HSE06 (partly with r2SCAN force constants) + T-matrix and Boltzmann transport gives the Sn_In defect in GaInZnO₄ (space group R3m, rhombohedral) (ordered approximant, net defect charge +1 e, 1×10²⁶ defects/m³, e-ph scattering omitted) (remark: the same calculation in r2SCAN missed its lab check on dopants that give free carriers; the defect's scattering is probably a little low; the real, disordered material conducts heat much less well) a mean phonon-defect scattering rate (0.5 THz) of 0.0030 ns⁻¹, a mean phonon-defect scattering rate (1 THz) of 0.041 ns⁻¹, a mean phonon-defect scattering rate (1.5 THz) of 0.18 ns⁻¹ and a mean phonon-defect scattering rate (2 THz) of 0.50 ns⁻¹.
PBEsol (partly with r2SCAN force constants) + T-matrix and Boltzmann transport gives the Bᵢ defect in ZB GaAs (N_defect = 1e20 cm^-3, charge state -1, free-carrier scattering omitted) (remark: the same calculation in r2SCAN missed its lab check on dopants that give free carriers; the defect's scattering is probably a little low; from a small supercell, whose images affect the defect strongly) a mean phonon-defect scattering rate (0.5 THz) of 0.36 ns⁻¹, a mean phonon-defect scattering rate (1 THz) of 11 ns⁻¹, a mean phonon-defect scattering rate (1.5 THz) of 93 ns⁻¹, a mean phonon-defect scattering rate (2 THz) of 100 ns⁻¹, a mean phonon-defect scattering rate (3 THz) of 110 ns⁻¹ and a mean phonon-defect scattering rate (4 THz) of 45 ns⁻¹.
PBEsol (partly with r2SCAN force constants) + T-matrix and Boltzmann transport predicts that the Li_C defect in 3C-SiC (space group F4̄3m, cubic) (1 × 10²⁰ defects per cm³ in the +1 charge state, 2 unpaired spins each, lithium displaced to an interstitial-like position next to its vacated site, excluding scattering by free carriers) (remark: the same calculation in r2SCAN missed its lab check on dopants that give free carriers; the defect's scattering is probably a little low; leaves out scattering by the defect's spin or reorientation; from a small supercell, whose images affect the defect strongly; rough, as an atom is too loosely held to be harmonic; sensitive to a small gap between the defect's levels) has a mean phonon-defect scattering rate (2 THz) of 28 ns⁻¹, a mean phonon-defect scattering rate (3 THz) of 62 ns⁻¹, a mean phonon-defect scattering rate (4 THz) of 290 ns⁻¹, a mean phonon-defect scattering rate (6 THz) of 170 ns⁻¹, a mean phonon-defect scattering rate (8 THz) of 160 ns⁻¹ and a mean phonon-defect scattering rate (12 THz) of 160 ns⁻¹.
PBEsol (partly with r2SCAN force constants) + T-matrix and Boltzmann transport gives a substitutional vanadium impurity at the Ga site in beta-Ga₂O₃ (octahedral Ga site, +2 charge state, free-carrier scattering neglected, defect concentration 1×10²⁰ cm⁻³) (remark: the same calculation in r2SCAN missed its lab check on dopants that give free carriers; the defect's scattering is probably a little low; the change in the bonds probably reaches beyond the atoms calculated; the longest shear waves are probably too slow) a mean phonon-defect scattering rate (1 THz) of 1.1 ns⁻¹.
r2SCAN + T-matrix and Boltzmann transport gives the Feᵢ defect in zinc-blende BN (q = +1, 1 unpaired spin, defect density 1e20 cm⁻³, without phonon-carrier scattering) (remark: this method missed its lab check on dopants that give free carriers; the defect's scattering is probably a little low; leaves out scattering by the defect's spin or reorientation; rough, as an atom is too loosely held to be harmonic) a mean phonon-defect scattering rate (3 THz) of 71 ns⁻¹, a mean phonon-defect scattering rate (4 THz) of 41 ns⁻¹, a mean phonon-defect scattering rate (6 THz) of 700 ns⁻¹, a mean phonon-defect scattering rate (8 THz) of 380 ns⁻¹, a mean phonon-defect scattering rate (12 THz) of 310 ns⁻¹ and a mean phonon-defect scattering rate (16 THz) of 200 ns⁻¹.
r2SCAN + T-matrix and Boltzmann transport predicts that the Coᵢ defect in wurtzite AlN (N_defect = 1e20 cm^-3, charge state -1, free-carrier scattering omitted) (remark: this method missed its lab check on dopants that give free carriers; the defect's scattering is probably a little low) has a mean phonon-defect scattering rate (2 THz) of 1.0 ns⁻¹, a mean phonon-defect scattering rate (3 THz) of 9.0 ns⁻¹, a mean phonon-defect scattering rate (4 THz) of 100 ns⁻¹, a mean phonon-defect scattering rate (6 THz) of 100 ns⁻¹, a mean phonon-defect scattering rate (8 THz) of 150 ns⁻¹ and a mean phonon-defect scattering rate (12 THz) of 150 ns⁻¹.
PBEsol (partly with r2SCAN force constants) + T-matrix and Boltzmann transport gives the Sr_C defect in C (space group Fd3̄m, cubic) (defect charge +1, spin moment 3 μB, concentration 1·10²⁰ cm⁻³, neglecting scattering by free electrons and holes) (remark: the same calculation in r2SCAN missed its lab check on dopants that give free carriers; leaves out scattering by the defect's spin or reorientation; from a small supercell, whose images affect the defect strongly) a mean phonon-defect scattering rate (4 THz) of 240 ns⁻¹, a mean phonon-defect scattering rate (6 THz) of 210 ns⁻¹, a mean phonon-defect scattering rate (8 THz) of 47 ns⁻¹, a mean phonon-defect scattering rate (12 THz) of 74 ns⁻¹, a mean phonon-defect scattering rate (16 THz) of 150 ns⁻¹ and a mean phonon-defect scattering rate (24 THz) of 150 ns⁻¹.
PBEsol (partly with r2SCAN force constants) + T-matrix and Boltzmann transport gives the Mgᵢ defect in zinc-blende InAs (N_defect = 1e20 cm^-3, charge state +2, free-carrier scattering omitted) (remark: the same calculation in r2SCAN missed its lab check on dopants that give free carriers; the defect's scattering is probably a little low; the host's gap nearly or wholly closes in this functional) a mean phonon-defect scattering rate (0.5 THz) of 0.048 ns⁻¹, a mean phonon-defect scattering rate (1 THz) of 3.0 ns⁻¹, a mean phonon-defect scattering rate (1.5 THz) of 55 ns⁻¹ and a mean phonon-defect scattering rate (2 THz) of 74 ns⁻¹.